First-principles data

Calculations on Fe on Al's site in α-Al2O3 (space group R-3c) (charge -2, spin 3/2, about C3 symmetry, nucleus: Al with 6 O at 1.89 to 1.93 Å, 2.77 Å from the atom with the most spin) with HSE06 hybrid DFT (remark: the isotropic part lacks core polarization) yield a principal ²⁷Al hyperfine value (smallest in size) of 0.98 MHz, a principal ²⁷Al hyperfine value (middle in size) of -1.75 MHz and a principal ²⁷Al hyperfine value (largest in size) of -1.75 MHz.